Formula & Functional & Activation energy from the adsorbed reactant [eV] \\
\hline
dissociation of adsorbed MoBr$_2$ into adsorbed MoBr and Br on Mo(321) & RPBE//rev-vdW-DF2 & 0.05 \\